Calculated properties

Calculations on Y₂SiP in Cmcm with r2SCAN+rVV10 yield a bulk elastic modulus of 90 GPa. Calculations on ordered Hg₀.₇₅Cd₀.₂₅Te in P4̄3m (temperature: 300, mass of: Cd, mass: 200.6) with Boltzmann equation in r2SCAN+rVV10, with Cd's mass set to 200.6 (remark: without scattering by electrons) yield a κL along b at 300 K (r2SCAN, phonon BTE, modified mass for one element) of 0.67 W m⁻¹ K⁻¹ and a phonon thermal conductivity in the c direction at 300 K from the BTE with r2SCAN force constants and one element assigned a different mass of 0.67 W m⁻¹ K⁻¹. With r2SCAN+rVV10, we obtain for GeSbS in P1̄ a LTC in the direction of easiest heat flow at 300 K from the phonon Boltzmann equation at the r2SCAN level of 8.38 W m⁻¹ K⁻¹. With r2SCAN, we obtain for the (0001) face of GdHfB₄ in P6/mmm a surface formation energy of 2.45 J/m². Calculations on Sc₄Bi₃Te in Pmm2 (spin-orbit: if heavy) with the Boltzmann equation for a metal (on r2SCAN's electron-phonon coupling, with PBEsol's spin-orbit correction) yield a resistivity due to phonon scattering at 300 K, calculated with the r2SCAN functional and any correction for spin-orbit interaction of 28.37 μΩ·cm, a phonon contribution to the resistivity at T = 300 K along the best-conducting axis of 22.85 μΩ·cm, an electrical resistivity anisotropy ratio (max/min) of 1.53, a conduction-electron mean free path at 300 K calculated with r2SCAN plus any correction for spin-orbit interaction of 11.1 nm, a Drude momentum relaxation time of electrons at 300 K in r2SCAN, with any spin-orbit coupling correction included of 25.2 fs and a line resistivity at 8 nm linewidth and 300 K (square cross-section, r2SCAN with any spin-orbit coupling correction) of 48.2 μΩ·cm. With r2SCAN+rVV10, we obtain for rock-salt lead monosulfide an E_f of -0.67 eV atom⁻¹. In experiments on it, the formation enthalpy is -100.4 kJ/mol (298 K). With Boltzmann equation in r2SCAN, with Be's mass set to 8.1, we obtain for ZnBe₃Se₄ in R3m (temperature: 300, mass of: Be, mass: 8.1) a coherence fraction κC/(κP + κC) at 300 K from r2SCAN BTE calculations with one element's mass modified of 0.89 %, a Γ_4ph/Γ_total of heat-carrying phonons at 300 K (r2SCAN, BTE, mass of one element changed) of 8.6 %, a phonon MFP at 50% κL accumulation at 300 K from the r2SCAN BTE with the atomic mass of one element modified of 99.0 nm, a κph,a (300 K, r2SCAN BTE, modified mass for one atomic species) of 31.68 W m⁻¹ K⁻¹, a κL along b at 300 K (r2SCAN, phonon BTE, modified mass for one element) of 31.68 W m⁻¹ K⁻¹ and a phonon thermal conductivity in the c direction at 300 K from the BTE with r2SCAN force constants and one element assigned a different mass of 18.25 W m⁻¹ K⁻¹. Calculations on RhSbTe in P2₁3 with r2SCAN yield a shear modulus of elasticity of 73 GPa and an elastic modulus (E) of 180 GPa.